We ran HSE06 on r2SCAN+rVV10 geometries on (Bi, F) co-doped rutile TiO₂ with 1 Bi replacing Ti and 1 F replacing O in 16 formula units (lowest arrangement found, stress-free, space group Fmm2) (remark: not checked against measurements; the rutile cell can't hold a distortion that may lower it) and found that its calculated bandgap is 2.70 eV.

We ran HSE06 on r2SCAN+rVV10 geometries on polar orthorhombic ZrO₂ (space group Pca2_1) with 6.25% of the cations replaced by Sc and 3.12% by W (stress-free, one quasi-random Zr29Sc2WO64 cell, uniform polarization reversal with the polar and spacer layers swapping roles) (remark: the band's highest image may be no saddle; another path to the same state is lower) and found that its calculated bandgap (at the transition state) is 4.59 eV.

When monoclinic (P21/c) Hf0.25Zr0.75O2 with La on 12.5% of the cation sites and compensating vacancies on 3.12% of the O sites (stress-free, one quasi-random Zr21Hf7La4O62 cell) is calculated with HSE06 on r2SCAN+rVV10 geometries (remark: not checked against measurements), the calculated bandgap (counting any defect levels) is 5.12 eV.

We ran HSE06 on r2SCAN+rVV10 geometries on wz-GaN:Mg,Ge with 12.5% Mg and 12.5% Ge as percentages of all cation sites (stress-free, one quasi-random Ga36Mg6Ge6N48 cell) (remark: this method missed its lab check) and found that its calculated bandgap (counting any defect levels) is 2.59 eV.

When antipolar Pbca Hf₀.₅Zr₀.₅O₂ co-doped with 3.12% Al on the cation sublattice and 1.56% H on the anion sublattice (stress-free, one quasi-random Zr16Hf15AlO63H cell) is calculated with r2SCAN+rVV10 (remark: not checked against measurements), the calculated bandgap (counting any defect levels) is 4.37 eV.

When layered hexagonal AlN alloyed with Li and Ti (2.08% and 4.17% of the cation sublattice, respectively), flat layers imposed (stress-free, one quasi-random Al45Ti2LiN48 cell) is calculated with r2SCAN+rVV10 (remark: the same calculation in HSE06 missed its lab check), the calculated bandgap (counting any defect levels) is 2.16 eV.

When t-phase ZrO₂ (space group P42/nmc) with 3.12 cation% Mg and 3.12 cation% W (stress-free, one quasi-random Zr30MgWO64 cell) is calculated with HSE06 on r2SCAN+rVV10 geometries (remark: not checked against measurements), the calculated bandgap (counting any defect levels) is 4.48 eV.

We ran rev-vdW-DF2 on a bilayer of SnSSe (S-Sn-Se from the bottom) on PtSe2 in AbC BaC stacking (sites lettered from the bottom, anions in capitals, strained to a common lattice) (remark: not checked against measurements) and found that its calculated bandgap is 0.33 eV.

When Be+Zr co-substituted AlN in the zinc blende structure (cation site fractions: Be 4.17%, Zr 4.17%) (stress-free, one quasi-random Al44Be2Zr2N48 cell) is calculated with HSE06 on r2SCAN+rVV10 geometries (remark: this method missed its lab check), the calculated bandgap (counting any defect levels) is 3.84 eV.

When Sr+Si co-substituted AlN in the zinc blende structure (cation site fractions: Sr 4.17%, Si 4.17%) (stress-free, one quasi-random Al44Sr2Si2N48 cell) is calculated with HSE06 on r2SCAN+rVV10 geometries (remark: this method missed its lab check), the calculated bandgap (counting any defect levels) is 3.00 eV.

We ran rev-vdW-DF2 with spin-orbit coupling on a bilayer of ZrSSe (Se-Zr-S from the bottom) on SnSe2 in AbC BaC stacking (sites lettered from the bottom, anions in capitals, strained to a common lattice) (remark: not checked against measurements) and found that its calculated bandgap is 0.52 eV.

When ZnO (wurtzite), Ca content 8.33% of cation sites ((0001) film at +1% biaxial strain, one quasi-random Zn44Ca4O48 cell, uniform polarization reversal through the layered hexagonal structure) is calculated with HSE06 on r2SCAN+rVV10 geometries, the calculated bandgap (at the transition state) is 3.10 eV.

When polar orthorhombic (Pca21) Hf₀.₇₅Zr₀.₂₅O₂ with Ca on 6.25% of the cation sites and compensating vacancies on 3.12% of the O sites (stress-free, one quasi-random Hf23Zr7Ca2O62 cell) is calculated with HSE06 (remark: not checked against measurements), the calculated bandgap (counting any defect levels) is 5.14 eV.

We ran rev-vdW-DF2 on a 6-layer stack of MoS2 in AbA BcB CaC BcB CaC AbA stacking (sites lettered from the bottom, anions in capitals) (remark: not checked against measurements) and found that its calculated bandgap is 0.91 eV.

We ran HSE06 on r2SCAN+rVV10 geometries on a bilayer of WSiGeN4 (N-Si-N-W-N-Ge-N from the bottom) in AbBcBbA BaAcAaB stacking (sites lettered from the bottom, anions in capitals) (remark: not checked against measurements) and found that its calculated bandgap is 1.63 eV.

We ran HSE06 on wurtzite ZnS with Ca on 25% of the cation sites (stress-free, one quasi-random Zn36Ca12S48 cell) (remark: this method missed its lab check) and found that its calculated bandgap (counting any defect levels) is 3.37 eV.

When a parallel bilayer of GaSe-type AlSe on SnS₂ in AbC BccB stacking (sites lettered from the bottom, anions in capitals, strained to a common lattice) is calculated with r2SCAN+rVV10 (remark: not checked against measurements), the calculated bandgap is 0.89 eV.

When wz-Al₀.₆₇Sc₀.₃₃N:Mg,Si with 4.17% Mg and 4.17% Si as percentages of all cation sites (stress-free, one quasi-random Al28Sc16Si2Mg2N48 cell) is calculated with HSE06 on r2SCAN+rVV10 geometries (remark: this method missed its lab check), the calculated bandgap (counting any defect levels) is 4.36 eV.

When Be/Si co-doped rocksalt GaN with 4.17% Be and 4.17% Si on the cation sites (stress-free, one quasi-random Ga44Be2Si2N48 cell) is calculated with PBEsol (remark: the same calculation in HSE06 missed its lab check), the calculated bandgap (counting any defect levels) is 0.69 eV.

We ran LDA on layered hexagonal phase of GaN with an indium cation fraction of 16.7%, constrained to stay flat (clamped to the wurtzite phase's (0001) plane at 0% biaxial strain, one quasi-random Ga40In8N48 cell) (remark: the same calculation in HSE06 missed its lab check) and found that its calculated bandgap (counting any defect levels) is 1.78 eV.

When polar o-Hf₀.₂₅Zr₀.₇₅O₂ with 3.12% of the cations replaced by Ti (stress-free, one quasi-random Zr24Hf7TiO64 cell, uniform polarization reversal through the tetragonal structure) is calculated with HSE06 on r2SCAN+rVV10 geometries, the calculated bandgap (at the transition state) is 4.98 eV.

When the HfSSe-on-GaSe bilayer, AbbA CaB stacked, with the HfSSe layer ordered Se-Hf-S upward (sites lettered from the bottom, anions in capitals, strained to a common lattice) is calculated with LDA (remark: not checked against measurements), the calculated bandgap is 0.55 eV.

We ran HSE06 on r2SCAN+rVV10 geometries on polar orthorhombic (Pca21) Hf₀.₅Zr₀.₅O₂ with Sc on 12.5% of the cation sites and compensating vacancies on 3.12% of the O sites ((001) film at 0% biaxial strain, one quasi-random Hf14Zr14Sc4O62 cell, uniform polarization reversal with the polar and spacer layers swapping roles) and found that its calculated bandgap (at the transition state) is 5.41 eV.

We ran HSE06 on r2SCAN+rVV10 geometries on polar orthorhombic (Pca21) Hf₀.₇₅Zr₀.₂₅O₂ with Sr on 3.12% of the cation sites and compensating vacancies on 1.56% of the O sites (stress-free, one quasi-random Hf23Zr8SrO63 cell, uniform polarization reversal with oxygen crossing the cation planes, through Pbcm) and found that its calculated bandgap (at the transition state) is 4.98 eV.